formula  case  method  remark  result
dried amorphous SiO2, with strained, exposed Si and 1.4 free OH per nm²  Cl atom (in Cl5Ta; bonded to Ta, and to Si of the surface) of reacted TaCl5 (inserted into a surface Si-O bond), coverage 0.69 per nm²  PBEsol ΔSCF on r2SCAN+rVV10 geometries  its lab check passed, but had no case like this; one small patch, and a learned potential made the glass; the surface is metastable, as it has a lower form; other products may be lower  BE(Cl 2p3/2) relative to E<sub>vac</sub> of the surface prior to adsorption (single-line experimental calibration) 206.07 eV
NiCl2(10-14)  reaction Ni* + 2 Cl* + 2 CF3COOH(g) → Ni vacancy + Ni(CF3COO)2(g) + 2 HCl(g) at a top Ni atom (originally bonded to 5 Cl), 1.44 nm² cell  r2SCAN+rVV10  this method missed its lab check on which materials etch; another spin state is close in energy  total reaction energy per atom removed 3.77 eV
La-doped monoclinic ZrO<sub>2</sub> (P21/c) with La on 12.5% of cation sites and charge-compensating vacancies on 3.12% of O sites  epitaxially strained to the (001) plane of the polar phase at -2% biaxial strain, in its own lowest-energy orientation, single Zr<sub>28</sub>La<sub>4</sub>O<sub>62</sub> SQS  r2SCAN+rVV10  -  crystallographic density 6.029 g/cm3; effective polar phonon frequency ω<sub>eff</sub> 306 cm-1
isolated Cu atom on F–Si(111) with one F bonded to every outermost Si atom  -  transition-state theory on PBEsol with r2SCAN+rVV10's prefactor  the same calculation in r2SCAN+rVV10 missed its lab check on barriers; the adatom is metastable, as it's lower once it enters or rearranges the surface; an idealized termination; only a scale, as the barrier is under 3 kT  surface-diffusion hop rate per path, lowest-barrier direction, 25 °C 1e+12 s⁻¹; surface-diffusion hop rate per path, lowest-barrier direction, 100 °C 1.2e+12 s⁻¹; surface-diffusion hop rate per path, lowest-barrier direction, 250 °C 1.4e+12 s⁻¹; surface-diffusion hop rate per path, lowest-barrier direction, 400 °C 1.5e+12 s⁻¹